Calculated properties

crystal; case; theory; remark; isotropic Sb-121 hyperfine coupling constant of the atom with the largest spin density, charge state -1 [MHz]
Si dangling bond (backed by one Ge, one O and one Si) with Sb in place of the Si near the interface of HfO2/SiO2 on Si0.5Ge0.5(001) strained to Si; depth 0.6 Å in Si0.5Ge0.5 from interface 1, upper Si0.5Ge0.5(001)/SiO2 interface; DFT-HSE06; "one site in one model; this method missed its lab check"; 28.8